DFT results

Q: What does PBEsol+DMFT give for Nb3PtO8 in Cm, No. 8?
A: The largest long-lived d-shell local moment in the paramagnetic state is 0.218 μB, the largest unscreened (instantaneous) d-shell local moment is 1.420 μB and the mass enhancement factor is 1.117.

Task: estimate the PBEsol+DMFT result for YNiIn in P-62m, No. 189.
Answer: largest long-lived d-shell local moment in the paramagnetic state 0.060 μB, largest unscreened (instantaneous) d-shell local moment 0.998 μB and mass enhancement factor 1.106

Q: What does PBEsol+DMFT give for Ti2W7 in P-3m1, No. 164?
A: The largest long-lived d-shell local moment in the paramagnetic state is 0.080 μB, the largest unscreened (instantaneous) d-shell local moment is 1.587 μB and the mass enhancement factor is 1.042.

Q: What does PBEsol+DMFT give for FeCo10Ni in Pmm2?
A: The largest long-lived d-shell local moment in the paramagnetic state is 1.467 μB, the largest unscreened (instantaneous) d-shell local moment is 2.248 μB and the mass enhancement factor is 2.097.